Computed values

Q: What does HSE06 hybrid DFT give for In4P3Sb (space group Pmm2)?
A: The computed widest gap near the Fermi level is 0.568 eV and the computed gap between filled and empty levels is 0.568 eV.

Q: What does HSE06 hybrid DFT give for AgBGeO4 (space group I-4, no. 82)?
A: The computed widest gap near the Fermi level is 3.590 eV and the computed gap between filled and empty levels is 3.590 eV.

Task: estimate the HSE06 hybrid DFT result for the Ti_{Bi} defect in rhombohedral BiAlO3 (substituted fraction x = 1/8) (remark: doubtful).
Answer: computed widest gap near the Fermi level 2.877 eV

Task: estimate the r2SCAN meta-GGA result for FeTeO3F (space group P21/c, no. 14) (remark: not the ground state).
Answer: computed widest gap near the Fermi level 1.662 eV and computed gap between filled and empty levels 1.662 eV

Task: estimate the TM result for the Cu_{Ge} defect (4-fold site) in Ge3N4 (trigermanium tetranitride) (space group I41/amd, no. 141) (substituted fraction x = 1/12).
Answer: computed widest gap near the Fermi level 1.758 eV and computed gap between filled and empty levels 0.000 eV

Q: What does HSE06 hybrid DFT give for the V_{Ba}[0] defect (next to 2 Se and 4 Te) in ordered BaSe0.25Te0.75 (space group Cmmm, no. 65) (32-atom supercell)?
A: The computed widest gap near the Fermi level is 2.082 eV, the computed gap between filled and empty levels is 0.000 eV and the largest spin moment on one atom is 0.554 μB.

Q: What does HSE06 hybrid DFT give for K2PbZrTe4 (space group P2/m)?
A: The computed widest gap near the Fermi level is 0.752 eV and the computed gap between filled and empty levels is 0.752 eV.

Task: estimate the HSE06 hybrid DFT result for the Se_{Al} defect in beta-dialuminium titanium pentaoxide (substituted fraction x = 1/12).
Answer: computed widest gap near the Fermi level 2.036 eV, computed gap between filled and empty levels 1.521 eV, net spin moment of the cell 1 μB and largest spin moment on one atom 0.713 μB